DFT results

compound, space group, method, "optical dielectric constant (real part, 633 nm)", imaginary relative permittivity (2nk) at 633 nm
Zr₂Ni₃Pt₃, No. 47, r2SCAN meta-GGA, 17, 40
TiNb₅Mo₆, No. 71, r2SCAN meta-GGA, -3.2, 20
Ga₄BiSb₂Te, No. 121, r2SCAN+rVV10, 13, 5.7
ordered BaMg₀.₈Zn₀.₂, No. 123, r2SCAN meta-GGA, -1.9, 13
Sr₂FeO₃S, No. 129, r2SCAN meta-GGA, 3.8, 7.5
La₂AgIn, No. 123, r2SCAN meta-GGA, -4.7, 19
Te₂Se, No. 194, r2SCAN+rVV10, -32, 21
ordered Mg₁.₅Zn₄.₅Al, No. 71, r2SCAN meta-GGA, -18, 37